According to HSE06 + transition-state theory with a kT/h prefactor, a Si dangling bond (backed by three Si, a model of the Pb1 centre) near the interface of Si(001)/SiO₂ interface, model 2 (1.1 Å into the Si from interface 2, total charge +1, reaction: Si-H + H on an anion → bare Si + H2) (remark: one path at one site in one model; the H2 is bound to the site; this method missed its lab check) has a log₁₀ of the forward reaction rate (s⁻¹) including zero-point energy at 125 °C of 6.5, a log₁₀ of the forward reaction rate (s⁻¹) including zero-point energy at 400 °C of 9.3, a log10 of the reverse-reaction rate per second with zero-point vibrational energy correction, 125 °C of 8.8 and a log10 of the reverse-reaction rate per second with zero-point vibrational energy correction, 400 °C of 10.7.
At the LC-ωPBE + transition-state theory with a kT/h prefactor level, a C dangling bond on a top-layer C_Si antisite back-bonded to three C atoms near the polar-face SiO₂/4H-SiC interface (model 4) (0.9 Å into the 4H-SiC from interface 1, the Si face, (0001), of 4H-SiC against SiO2, total charge 0, reaction: C• + H2O → C-OH + H) (remark: one path at one site in one model; not checked against measurements) shows a log₁₀ of the forward reaction rate (s⁻¹) including zero-point energy at 125 °C of -16.1, a log₁₀ of the forward reaction rate (s⁻¹) including zero-point energy at 400 °C of -4.0, a log10 of the reverse-reaction rate per second with zero-point vibrational energy correction, 125 °C of -1.8 and a log10 of the reverse-reaction rate per second with zero-point vibrational energy correction, 400 °C of 4.5.
At the HSE06 + transition-state theory with a kT/h prefactor level, a Si dangling bond (backed by two Si and one Ge, a model of the Pb1 centre) near the interface of SiO₂ on Si₀.₇₅Ge₀.₂₅(001) with the in-plane lattice parameter of the Si₀.₇₅Ge₀.₂₅ fixed to that of Si (1.0 Å into the Si0.75Ge0.25 from interface 1, total charge 0, reaction: Si-H + HF → Si-F + H2) (remark: one path at one site in one model; the reactants have a lower arrangement; not checked against measurements) shows a log₁₀ of the forward reaction rate (s⁻¹) including zero-point energy at 125 °C of -6.4 and a log₁₀ of the forward reaction rate (s⁻¹) including zero-point energy at 400 °C of 1.7.